P2Sb2Ti [Amm2]; rMS-RPBEl; density of states within about 0.4 eV of the Fermi level 0.465 states/eV per atom